Computed values

r²SCAN run on CaLaAuGe in F4̄3m, cubic finished: computed band-gap energy (incl. SOC) = 0.00 eV
r²SCAN run on NdNiGe3 in Cmmm finished: 5d-projected local density of states at the Fermi level per eV per neodymium atom = 0.42, 3d-projected local density of states at the Fermi level per eV per nickel atom = 0.33, 4s-projected local density of states at the Fermi level per eV per germanium atom = 0.019, 4p-projected local density of states at the Fermi level per eV per germanium atom = 0.15
r²SCAN run on TaVCoPt in Pmmm, orthorhombic finished: computed E_gap = 0.0 eV
r²SCAN run on L21 NdAg₂In finished: per-atom electron population of the occupied Nd(5d) states = 2.5, centre of gravity of the occupied Nd 5d states with respect to the Fermi energy = -2.16 eV, per-atom electron population of the occupied Ag(4d) states = 9.7, centre of gravity of the occupied Ag 4d states with respect to the Fermi energy = -4.99 eV, per-atom electron population of the occupied In(5s) states = 1.3, centre of gravity of the occupied In 5s states with respect to the Fermi energy = -5.69 eV
r²SCAN+U run on Ba₃NiGe₂O₈ in P3̄m1, trigonal finished: modulus of the germanium nuclear quadrupole coupling e²Qq/h = 34.6 MHz, max. NQR freq. (Ge) = 5.77 MHz
r²SCAN run on Pb5Zr4TiO15 in Cm finished: mean Bader atomic volume of lead = 21.4 Å3, mean Bader atomic volume of zirconium = 10.1 Å3, mean Bader atomic volume of titanium = 7.3 Å3, mean Bader atomic volume of oxygen = 13.7 Å3
r²SCAN run on Pt₈Cu₂Sb in C2/m, monoclinic finished: per-atom electron population of the occupied Sb(5p) states = 3.1, centre of gravity of the occupied Sb 5p states with respect to the Fermi energy = -5.76 eV
r²SCAN run on Pd4Cu7Au in P-3m1 finished: per-atom electron population of the occupied Pd(4d) states = 9.5, centre of gravity of the occupied Pd 4d states with respect to the Fermi energy = -2.72 eV, per-atom electron population of the occupied Cu(3d) states = 9.8, centre of gravity of the occupied Cu 3d states with respect to the Fermi energy = -2.44 eV, per-atom electron population of the occupied Au(5d) states = 9.7, centre of gravity of the occupied Au 5d states with respect to the Fermi energy = -4.79 eV
r²SCAN run on Rb2PbP2O7 in C2/c finished: VB1–VB2 splitting = 0.05 eV
r²SCAN run on Sc₄NiCu₂Al in R3̄m, rhombohedral finished: electronic DOS at the Fermi energy = 0.72 per eV per atom
r²SCAN+rVV10 run on BaZnAl in Cmcm, orthorhombic finished: cell volume per atom = 31 Å³/atom
r²SCAN run on NbCoRuGa in F-43m finished: optical dielectric constant (real part, 633 nm) = 18, Im(ε) at 633 nm = 17
r²SCAN+rVV10 shifted to the HSE06 gap run on Cs₂LiNpBr₆ in Fm3̄m, cubic finished: E_onset (direct absorption, α = 10/μm) = 4.83 eV, linear absorption coefficient (direct transitions, 589 nm) = 0.00 per μm, ideal solar conversion efficiency of a 0.5 micron thick PV cell without phonon-assisted absorption = 0.1 %
r²SCAN run on Cs₂HoNp₃O₁₂ in R3̄m, rhombohedral (remark: 4f levels left out) finished: total magnetic moment μ_tot excluding 4f electrons = 2 μB per formula unit, non-4f contribution to the magnetisation = 0.069 T, percent spin polarization at the Fermi level excluding 4f moments = 100
r²SCAN run on ScZr₂Co₃ in P4/mmm, tetragonal finished: μ_Sc = -0.29 μB, μ_Zr = -0.27 μB
r²SCAN run on LaHf₂Ir₂ in I4/mmm, tetragonal finished: electronic density of states N(EF) with SO coupling = 0.94 per eV per atom, atomisation energy per atom including spin-orbit effects = 6.64 eV atom⁻¹